DFT results

1. α-cristobalite SiO2(101) with 4.9 single silanols per nm², loss peak (mostly the O-H stretch of hydrogen-bonded OH bonded to Si and Ta) in the infrared difference spectrum (after less before, reacting groups only, field normal to the surface, 20 cm-1 line width) of the step Ta-O-H* + HfCl4 → Ta-O-HfCl3* + HCl (earlier: TaCl5 binds at O-H and loses Cl as HCl, then H2O replaces the grafted group's Cl with OH, releasing HCl (four times)), 1.6 nm² cell: r²SCAN+rVV10 (remark: such values missed their lab check in r2SCAN+rVV10; the product may have lower forms) harm. freq. 3661 1/cm